DFT results

1. pristine Co(0001), W atom (bonded to 5 Cl, and to 4 Co of the surface) of intact adsorbed WCl5, coverage 1.19 × 10¹⁴ cm⁻²: r2SCAN ΔSCF on r2SCAN+rVV10 geometries (remark: not checked against measurements; about the mean of a spin-split line; less sure for a transition metal in a compound) initial-state W 4f7/2 binding energy shift (vs. W bound to 6 F in gaseous WF6, work function of the adsorbate-free surface added) -4.07 eV
2. hydroxylated MgO(111), with 13.1 bridging OH per nm², W atom (bonded to 6 F, and to O of the surface) of intact adsorbed WF6, coverage 1.09 per nm²: r2SCAN ΔSCF on r2SCAN+rVV10 geometries (remark: not checked against measurements; at best metastable, as a reacted form is lower; a bond of the surface opens; less sure for a transition metal in a compound) ΔBE_initial(W 4f7/2) vs. W bonded to 6 F in WF6(g) -4.62 eV